Calculated properties

When a sheet of BiSb2Te4 (space group R-3m) (1 layer) is calculated with r²SCAN (remark: doubtful), the near-Fermi-level density of states (DOS, window half-width ≈ 0.2 eV) is 0.535 states/eV per atom.

We ran PBEsol on the (001) surface of orthorhombic NiGe (space group Pnma) (5.7 Å film) and found that its near-Fermi-level density of states (DOS, window half-width ≈ 0.2 eV) is 0.562 states/eV per atom.

When WTi5Ge2Si2 (space group Cmmm) is calculated with r²SCAN, the near-Fermi-level density of states (DOS, window half-width ≈ 0.2 eV) is 0.724 states/eV per atom.

When a thin film exposing the (001) face of PdLaGe2 (around 9 Å in thickness) is calculated with r²SCAN, the near-Fermi-level density of states (DOS, window half-width ≈ 0.2 eV) is 0.438 states/eV per atom.

When the Zn2Ag2Au3 (001) surface (space group C2/m) (12.6 Å thick film) is calculated with PBEsol (remark: doubtful), the near-Fermi-level density of states (DOS, window half-width ≈ 0.2 eV) is 0.315 states/eV per atom.

When the Ni3Mg (0001) surface (space group P6_3/mmc) (4.1 Å thick film) is calculated with LDA, the near-Fermi-level density of states (DOS, window half-width ≈ 0.2 eV) is 1.440 states/eV per atom, the spin polarization near the Fermi level is -57.34 %, the highest spin moment of any atom is 0.512 μ_B, the magnetocrystalline anisotropy K per atom (K > 0 for an easy axis) is -0.020 meV per atom, the E_MCA/A of the film (> 0 for easy axis) is -0.117 mJ/m² and the element-resolved orbital moment for the most magnetic element is 0.042 μ_B.

When LaYBC2 (space group I4mm) is calculated with HSE12, the near-Fermi-level density of states (DOS, window half-width ≈ 0.2 eV) is 0.235 states/eV per atom.

When the NiRh2Ge (110) surface (space group Fm-3m) (6.2 Å thick film) is calculated with PBEsol, the near-Fermi-level density of states (DOS, window half-width ≈ 0.2 eV) is 1.159 states/eV per atom, the spin polarization near the Fermi level is -33.27 % and the highest spin moment of any atom is 0.722 μ_B.